Simulation summary

DFT (r2SCAN) gives Hf2CoNi6 in C2/m a magnitude of the Co quadrupole coupling constant of 3.74 MHz and a highest nuclear quadrupole resonance frequency of cobalt of 0.769 MHz.